Calculated properties

* reaction Si3H8* + Cl* → SiH3SiH2SiH2* + HCl* on Ru/Si-terminated CsCl-type RuSi(110) precovered with 7.2 Cl per nm², A = 0.97 nm²: harmonic transition-state theory on r2SCAN+rVV10//rev-vdW-DF2 (remark: the same calculation in rev-vdW-DF2 missed its lab check on clean surfaces' barriers; an adsorbed state may be short-lived; the surface itself rearranges; the layer rearranges into a higher form than its reference, and a lower one may exist; the barrier may be too high, as the path starts above the reactants' lowest state; the barrier may be too low, as DFT didn't follow the whole path) 300 °C reverse rate constant per site at unit coverages, log10(k/s⁻¹) -0.4
* In-substituted cubic ZnS (F-43m) ([In] = 8.0×10²⁰ cm⁻³, 3.12% of Zn sites), periodic dopants in charge state q = 0, undoped lattice parameters from r2SCAN, w/o SOC: LAK on r2SCAN geometries (remark: not checked against measurements) mean energy of the minority-spin In s level in the conduction band (above the valence band edge) 3.51 eV, bottom of the minority-spin In s level in the conduction band (above the valence band edge) 3.33 eV, top of the minority-spin In s level in the conduction band (above the valence band edge) 3.70 eV, filling of the minority-spin In s level in the conduction band 0.0 %, share on In of the minority-spin In s level in the conduction band 44 %